DFT results

ZrAgZn (P63/mmc), (10-12) surface; RPBE (remark: on (10−12), next to Zr); activation barrier Ea for O2(ads) dissociation calculated with the RPBE functional 0.11 eV
SrAuAs (No. 194); r2SCAN meta-GGA; ΔHf -1.06 eV/atom
Sb3TeS6 (P21/m), (110) surface; r2SCAN+rVV10 (remark: perhaps lowered by a distortion); surface energy per unit area 0.23 J m-2
Ba15MnSn8Te24 (No. 1); HSEsol (remark: the magnetic order is undecided); net spin moment 0.10 μB/atom